Calculated properties

SevenNet-l3i5 (machine-learned potential) run on strontium zinc oxide Sr2ZnO3 (Pnma, #62), P atom occupying an O lattice site (site 1 of 3), sublattice concentration 1/24 finished: substitution energy = 4.2 eV
DFT (PBEsol) run on indium gallium aluminum phosphide In3GaAl4P8 (P3m1, #156), Si atom occupying a Ga lattice site, sublattice concentration 1/4 (remark: doubtful) finished: net spin moment of the cell = 0.333 μB, largest spin moment on one atom = 0.039 μB
hybrid DFT (HSE06) run on strontium lanthanum titanium oxide SrLa3Ti4O12 (Pmm2, #25), neutral Sr-on-La antisite (site 3 of 3), vs. pure elements, 40 atoms/cell (remark: doubtful: it includes the strain energy of another functional's geometry) finished: formation energy = -0.2 eV
DFT (PBEsol) run on Rh4Co (R-3m), (11-20) surface, 5.3 Å film finished: density of states within about 0.2 eV of the Fermi level = 1.864 states/eV per atom, spin polarisation near the Fermi level = -3.42 %, largest spin moment on one atom = 1.943 μB
DFT (PBEsol) run on Ca2Au2AsSb (P3m1, #156) finished: density of states within about 0.2 eV of the Fermi level = 0.068 states/eV per atom, shear modulus (Hill average) = 30.19 GPa, Young's modulus (Hill average) = 77.08 GPa, elastic constant C11 = 145.3 GPa, elastic constant C12 = 82.12 GPa, elastic constant C13 = 33.01 GPa
MACE-MPA-0 (machine-learned potential) run on chromium titanium molybdenum nitride CrTi2MoN4 (P3m1, #156) finished: volume = 10 Å³ per atom
MS1 run on Y3Sc2InN6 (P4mm) finished: calculated widest gap near the Fermi level = 0.672 eV, calculated gap between filled and empty levels = 0.672 eV
DFT (PBEsol) run on intermetallic FeCo2Al3 (P4/mmm, #123) finished: magnetic moment = 0.1 μB per atom
DFT (PBEsol) run on tantalum aluminum carbide Ta2AlC (R3m, #160) finished: elastic Debye temperature = 455.4 K; vs observed: Ta2AlC (211 MAX phase, P63/mmc): Debye temperature 326 K (calorimetric)
r2SCAN+D3(BJ)-ATM run on calcium lanthanum hafnium oxide CaLa2HfO6 (P21/c, #14), Ag atom occupying a Ca lattice site, sublattice concentration 1/4 finished: calculated widest gap near the Fermi level = 3.283 eV, calculated gap between filled and empty levels = 0.320 eV
DFT (r2SCAN) run on SnGe4 (I41/a), (100) surface, 9.2 Å film, hydrogen-capped finished: surface energy relative to the bulk and H2 molecules = 0.431 J/m²
r2SCAN+SOC run on intermetallic Y2Cu7Al (P-4m2, #115), neutral Cu-on-Al antisite, vs. pure elements, 40 atoms/cell (remark: doubtful: it includes the strain energy of another functional's geometry) finished: formation energy = 0.9 eV
HSE03 run on indium gallium aluminum antimonide In2Ga2Al3Sb7 (P1, #1), neutral Ga-on-In antisite (site 1 of 2), 28-atom simulation cell finished: calculated widest gap near the Fermi level = 0.916 eV, calculated gap between filled and empty levels = 0.916 eV
DFT (r2SCAN) run on Ba2Ag4InSn3 (C222), Ge substituting for Sn (5-fold site), 1 in 9 finished: substitution energy = 0.2 eV
DFT (PBEsol) run on calcium aluminum oxide CaAl2O4 (P21/m, #11), H atom occupying an O lattice site (site 3 of 4), 12.5% H-doped finished: net spin moment of the cell = 1 μB, largest spin moment on one atom = 0.141 μB
PBEsol+SOC run on intermetallic Ca5AuZn4 (P4/mmm, #123), Sr atom occupying a Ca lattice site (site 2 of 3), 20% Sr-doped finished: density of states within about 0.4 eV of the Fermi level = 0.662 states/eV per atom